Computed values

| formula | space group | theory | result |
|---|---|---|---|
| Au2CuMn | No. 123 | r2SCAN meta-GGA | mean Mn Bader volume 10.8 Å³; mean Cu Bader volume 11.4 Å³; mean Au Bader volume 19.9 Å³ |
| ZnCu14Pd | No. 38 | r2SCAN meta-GGA | mean Pd Bader volume 15.5 Å³; mean Cu Bader volume 11.6 Å³; mean Zn Bader volume 11.2 Å³ |
| ZrNiP2 | P4/nmm | r2SCAN meta-GGA | mean Zr Bader volume 12.8 Å³; mean Ni Bader volume 10.5 Å³; mean P Bader volume 17.3 Å³ |
| Ga3Ba4Si20 clathrate | - | r2SCAN meta-GGA | mean Ba Bader volume 26.1 Å³; mean Ga Bader volume 18.8 Å³; mean Si Bader volume 20.3 Å³ |
| yttrium oxycyanamide (Y2O2(CN2)) | No. 164 | r2SCAN meta-GGA | mean Y Bader volume 12.8 Å³; mean C Bader volume 7.5 Å³; mean O Bader volume 14.0 Å³; mean N Bader volume 18.1 Å³ |
| InY2N | No. 166 | r2SCAN meta-GGA | mean Y Bader volume 15.9 Å³; mean In Bader volume 36.0 Å³; mean N Bader volume 16.7 Å³ |
| HgAu2K6O | No. 12 | r2SCAN meta-GGA | mean K Bader volume 26.6 Å³; mean Au Bader volume 53.0 Å³; mean Hg Bader volume 48.4 Å³; mean O Bader volume 25.8 Å³ |
| Cu4Hf3Si4 | No. 71 | r2SCAN meta-GGA | mean Hf Bader volume 14.0 Å³; mean Cu Bader volume 14.1 Å³; mean Si Bader volume 16.1 Å³ |
| IrCoV | No. 194 | r2SCAN meta-GGA | mean V Bader volume 8.8 Å³; mean Co Bader volume 11.1 Å³; mean Ir Bader volume 17.7 Å³ |
| TlEuMo2O8 | P4/nnc | r2SCAN meta-GGA | mean Tl Bader volume 29.2 Å³; mean Eu Bader volume 14.7 Å³; mean Mo Bader volume 10.6 Å³; mean O Bader volume 15.1 Å³ |
| C14H10CdN12S2 | No. 15 | r2SCAN+rVV10 | mean Cd Bader volume 15.4 Å³; mean C Bader volume 9.5 Å³; mean N Bader volume 15.4 Å³; mean H Bader volume 6.1 Å³; mean S Bader volume 29.9 Å³ |
| Zn6RuCa2 | No. 164 | r2SCAN meta-GGA | mean Ca Bader volume 13.6 Å³; mean Ru Bader volume 24.1 Å³; mean Zn Bader volume 18.3 Å³ |
| PdNi3TiHf2As4 | No. 6 | r2SCAN meta-GGA | mean Hf Bader volume 13.4 Å³; mean Ti Bader volume 10.4 Å³; mean Ni Bader volume 13.0 Å³; mean Pd Bader volume 18.0 Å³; mean As Bader volume 20.3 Å³ |
| VRe2Se4 | P1 | r2SCAN meta-GGA | mean V Bader volume 9.4 Å³; mean Re Bader volume 15.0 Å³; mean Se Bader volume 27.3 Å³ |
| InCu | No. 12 | r2SCAN meta-GGA | mean Cu Bader volume 14.3 Å³; mean In Bader volume 20.2 Å³ |
| AsP | No. 10 | r2SCAN+rVV10 | mean As Bader volume 22.2 Å³; mean P Bader volume 21.7 Å³ |
| Np2MnNiS5 | No. 36 | r2SCAN meta-GGA | mean Ni Bader volume 11.6 Å³; mean Mn Bader volume 11.3 Å³; mean Np Bader volume 19.5 Å³; mean S Bader volume 22.5 Å³ |
| La2NBr2F | No. 72 | r2SCAN meta-GGA | mean La Bader volume 20.4 Å³; mean N Bader volume 14.4 Å³; mean Br Bader volume 32.8 Å³; mean F Bader volume 13.0 Å³ |
| CdSO3-II | P21/c | r2SCAN meta-GGA | mean Cd Bader volume 15.4 Å³; mean S Bader volume 14.4 Å³; mean O Bader volume 14.8 Å³ |
| SnKSe3 | No. 2 | r2SCAN+rVV10 | mean K Bader volume 23.0 Å³; mean Sn Bader volume 18.8 Å³; mean Se Bader volume 36.6 Å³ |
| RuLiNaCl6 | No. 163 | r2SCAN meta-GGA | mean Na Bader volume 9.6 Å³; mean Li Bader volume 3.6 Å³; mean Ru Bader volume 12.5 Å³; mean Cl Bader volume 30.1 Å³ |
| SnPt2Sc | No. 63 | r2SCAN meta-GGA | mean Sc Bader volume 10.3 Å³; mean Pt Bader volume 22.9 Å³; mean Sn Bader volume 18.2 Å³ |
| SnAg4Ba2Sb3 | No. 115 | r2SCAN+rVV10 | mean Ba Bader volume 27.6 Å³; mean Ag Bader volume 22.7 Å³; mean Sn Bader volume 27.6 Å³; mean Sb Bader volume 31.0 Å³ |
| Bi4SiSe7 | No. 164 | r2SCAN+rVV10 | mean Bi Bader volume 24.1 Å³; mean Si Bader volume 17.2 Å³; mean Se Bader volume 31.0 Å³ |
| Fe6Ga2Al | C2/m | r2SCAN meta-GGA | mean Fe Bader volume 13.0 Å³; mean Ga Bader volume 13.5 Å³; mean Al Bader volume 7.9 Å³ |
| InZnPd6 | No. 123 | r2SCAN meta-GGA | mean Pd Bader volume 16.1 Å³; mean Zn Bader volume 11.5 Å³; mean In Bader volume 14.2 Å³ |
| BaCu2Sb2 | P4/nmm | r2SCAN meta-GGA | mean Ba Bader volume 25.9 Å³; mean Cu Bader volume 16.6 Å³; mean Sb Bader volume 29.5 Å³ |
| TiAg3KS4 | No. 215 | r2SCAN+rVV10 | mean K Bader volume 23.3 Å³; mean Ag Bader volume 24.3 Å³; mean Ti Bader volume 9.8 Å³; mean S Bader volume 30.7 Å³ |
| WNb2Si6 | No. 21 | r2SCAN meta-GGA | mean Nb Bader volume 13.3 Å³; mean W Bader volume 15.8 Å³; mean Si Bader volume 14.1 Å³ |
| Zr3La2Ge4 | No. 14 | r2SCAN meta-GGA | mean La Bader volume 22.7 Å³; mean Zr Bader volume 17.1 Å³; mean Ge Bader volume 26.6 Å³ |
| MnYS3 | No. 62 | r2SCAN meta-GGA | mean Y Bader volume 14.3 Å³; mean Mn Bader volume 9.9 Å³; mean S Bader volume 22.9 Å³ |
| PtGdSbO6 | No. 149 | r2SCAN meta-GGA | mean Gd Bader volume 15.1 Å³; mean Pt Bader volume 12.5 Å³; mean Sb Bader volume 9.1 Å³; mean O Bader volume 13.5 Å³ |